DFT results

I12RuY7 (space group R-3) by r2SCAN+rVV10 => theoretical band gap 0.00 eV
CdMg2O3 (space group P-3m1) by GW (G₀W₀@r2SCAN) => theoretical band gap 4.35 eV
B2LaLiO6Rb2 (space group P21/c) by HSE06 hybrid DFT => theoretical band gap 5.82 eV
Br3CuNaTl (space group P21/m) by HSE06 hybrid DFT => theoretical band gap 3.46 eV
AgCa5O6 (space group C2/m) by HSE06 hybrid DFT => theoretical band gap 1.65 eV
NaF2 (space group Immm) by HSE06 hybrid DFT => theoretical band gap 3.97 eV
C7H12N4O5 (space group P21) by r2SCAN+rVV10 => theoretical band gap 4.13 eV
Br6HgTl4 (space group P4/mnc) by HSE06 hybrid DFT => theoretical band gap 2.52 eV
O7Te2Zn2 (space group P1) by r2SCAN meta-GGA => theoretical band gap 2.23 eV
CuLuS2 (space group Pnma) by HSE06 hybrid DFT => theoretical band gap 2.71 eV
Cs5Se4Th (space group C2/m) by HSE06 hybrid DFT => theoretical band gap 0.00 eV
GeTe2 (space group Ibam) by HSE06 hybrid DFT => theoretical band gap 0.00 eV; vs measured: GeTe2 (phase not stated): optical gap 0.81 eV (film, annealed at 160 °C, partly crystallised, Tauc plot)
Ni2SiY2 (space group Immm) by r2SCAN meta-GGA => theoretical band gap 0.00 eV
PbEuBr4 (space group R-3m) by HSE06 hybrid DFT => theoretical band gap 1.83 eV
RhSbSe (space group P213) by HSE06 hybrid DFT => theoretical band gap 1.19 eV
Eu2HoTaO6 (space group P21/c) by HSE06 hybrid DFT (remark: 4f levels left out) => theoretical band gap 2.09 eV